Simulation summary

Calculations on SiHCl3 adsorbed on silicon-terminated RhSi(011) with the MnP structure (lattice axes b < a < c) and a precoverage of 20.2 Rh per nm² (simulation cell of 1.58 nm² in the surface plane) with rev-vdW-DF2 (remark: an adsorbed state may be short-lived; it may split as it lands) yield a shortest bond from adsorbate Cl to surface Rh of 2.46 Å, a longest Cl-Si bond length within the adsorbate of 2.08 Å and a Si-H bond length within the adsorbate of 1.48 Å.